Computed values

the second saddle point on the path by which water cleaves the In–As bond of the InAs model compound In(OH)2(H2O)-AsH2 in aqueous solution (no further explicit waters, etchant at 1 mol/L, hydrolysis; at this point: In-As breaks) was studied in ωB97M-V/SMD//B3LYP-D4, where its In-As Wiberg bond order (bond to the leaving group) equals 0.17, its intrinsic atomic orbital charge on the central In equals 1.58 e and its intrinsic atomic orbital charge on the leaving As equals 0.17 e.